Q: What does DFT-PBEsol give for Hf0.5Zr0.5O2:In (Pca2₁, 18.8% cation-site substitution, 4.69% of O sites vacant for charge balance) (cell and ions relaxed to zero stress, single Hf13Zr13In6O61 SQS cell) (remark: the polar phase is strongly distorted; a more distorted form of the stress-free polar phase is lower)?
A: The mean static permittivity (at fixed strain) is 26.8, the static permittivity along the long axis a (at fixed strain) is 23.8, the static permittivity along b (at fixed strain) is 27.6 and the static permittivity along the polar axis c (at fixed strain) is 29.1.

Task: estimate the RPBE//rev-vdW-DF2 result for RuCl(CO) on Al-terminated RuAl(100) with 5.6 C atoms per nm² preadsorbed (1.07 nm² of surface per periodic cell) (remark: the same calculation in rev-vdW-DF2 missed its lab check on clean surfaces; the surface itself rearranges; the layer rearranges into a higher form than its reference, and a lower one may exist).
Answer: formation energy (against Ru(s), CH4(g), H2O(g), HCl(g) and H2(g)) 0.78 eV and change in adsorption energy from the clean surface (positive if weaker) 0.32 eV

Q: What does r2SCAN with HSE06 band edges give for B incorporated on the O sublattice in rhombohedral barium titanium oxide [No. 160] (remark: a charge may not be stable; a further charge may be stable)?
A: The highest stable charge is 5 e.

Q: What does DFT-r2SCAN give for the Σ17 (530)[001] symmetric tilt grain boundary in bcc Fe (remark: not checked against measurements)?
A: The work of cleaving the perfect crystal on the boundary's planes is 5.10 J/m².

Q: What does r2SCAN with semicore states give for a Zn atom (bonded to 4 O at 1.94 to 2.06 Å) in a-InGaZnO4 (cooling rate 3 K/ps) (quenched sample no. 3, free of defects) (remark: such values missed their lab check; a learned potential made the glass)?
A: The quadrupole coupling C_Q of ⁶⁷Zn is -16.9 MHz.

Task: estimate the binary-encounter-Bethe (BEB) theory on Hartree-Fock orbitals with an ωB97M-V threshold result for gaseous MoOCl(OiPr) (name: chloro(isopropoxo)oxomolybdenum) (remark: not checked against measurements; Hartree-Fock's electronic state may differ from DFT's).
Answer: peak total electron-impact ionization cross section 17.1 Å² and electron energy at the peak of the ionization cross section 82 eV

Task: estimate the harmonic transition-state theory on optB88-vdW//rev-vdW-DF2 result for CH3N(C)CHC* dissociation into CH3NC* and CHC* on the Al/Co-terminated CoAl(110) surface (remark: the same calculation in rev-vdW-DF2 missed its lab check on barriers; a much lower path may exist).
Answer: log10 of the backward rate constant in s⁻¹ (300 °C, per site at unit coverages) 2.2

Q: What does DFT-HSE06 give for a vacancy of Si next to interstitial H in diamond cubic Si [Fd-3m] (in its lowest form at each charge)?
A: The lowest principal value of the elastic dipole (positive if it expands the crystal) (charge +1, Fermi level at the valence band top) is -7.0 eV, the middle principal value of the elastic dipole (positive if it expands the crystal) (charge +1, Fermi level at the valence band top) is -7.0 eV and the highest principal value of the elastic dipole (positive if it expands the crystal) (charge +1, Fermi level at the valence band top) is 7.7 eV.

Q: What does r2SCAN+rVV10//rev-vdW-DF2 give for Ru(CH3C(CH)CHC(CH2)CH3)(EtCp) adsorbed on Ru(0001) (remark: the same calculation in rev-vdW-DF2 missed its lab check; some starts fell apart, so it may be short-lived)?
A: The formation energy (against Ru(s), CH4(g) and H2(g)) is 11.47 eV.

Task: estimate the rev-vdW-DF2//r2SCAN+rVV10 result for the removal of one surface atom as GeI(g) on Ge(111), H-capped at every top Ge atom, with I in place of 2.4 H per nm² (simulation cell with a 1.25 nm² cross-section parallel to the surface) (remark: not checked against measurements; an upper bound).
Answer: removal energy (at the easiest site found, with any ligands taken from the surface) 4.26 eV

Q: What does r2SCAN+rVV10 give for a free-standing (110) film of 8 cation layers cut from polar orthorhombic (Pca21) HfO2 (polar axis c, with 1 × (O replaced by 2 F) on each face per 36 Å² cell) (remark: not checked against measurements)?
A: The polar displacement in the film's middle as a share of the bulk's (along the bulk's direction) is 91 %, the polar displacement of the cations relative to the anions in the film's middle (in-plane magnitude) is 0.260 Å and the polar displacement of the cations relative to the anions in the film's middle (out-of-plane magnitude) is 0.000 Å.

Task: estimate the ωB97M-V/SMD//B3LYP-D4 result for the conversion of HF and GeF2(GeH3)2 to GeF3(GeH3) and GeH4 in an aqueous medium (1 M undissociated species in pure water, implicit solvent only) (remark: checked against only a few measurements; the continuum hydrates HF too weakly).
Answer: Gibbs energy of reaction at 25 °C -44.2 kJ/mol and electronic energy of reaction -35.2 kJ/mol

Task: estimate the ωB97M-V/SMD//B3LYP-D4 result for the Br2-induced oxidation in water of the Ga–P linkage in a Ga(OH)2(H2O)–PH2 cluster representing GaP (with 3 extra water molecules treated explicitly, 1 mol L⁻¹ etchant, oxidation via a multistep mechanism) (remark: this method missed its lab check; the vibrations don't confirm a saddle; includes the metal's uptake of water; the metal may hold too few waters).
Answer: electronic energy of the third transition state relative to the separated reactants (Ga-Br forms and P-Br breaks) -230.8 kJ/mol

Q: What does DFT-PBEsol give for interstitial B in Ni [Fm-3m] (in the lowest form on its migration path) (remark: the same calculation in RPBE missed its lab check)?
A: The isotropic principal value of the elastic dipole (positive if it expands the crystal) is 11.7 eV.

Task: estimate the non-spin-polarized r2SCAN+rVV10//rev-vdW-DF2 result for CH3CH(CH3)NCH2* decomposition to CH3CH(CH3)NCH* + H* on CoSi2(111) (remark: the same calculation in rev-vdW-DF2 missed its lab check; these minima needn't be the lowest).
Answer: forward barrier from the local minimum just before the transition state 0.237 eV and reverse barrier from the local minimum just after the transition state 0.658 eV

Q: What does LAK on r2SCAN geometries give for a Ga atom (bonded to 4 O at 1.83 to 1.88 Å) in In-Ga-Zn oxide (amorphous, 1:1:4 metal atomic ratio) (quenched sample no. 1, free of defects) (remark: such values missed their lab check; a learned potential made the glass)?
A: The quadrupole coupling C_Q of ⁷¹Ga is 13.2 MHz.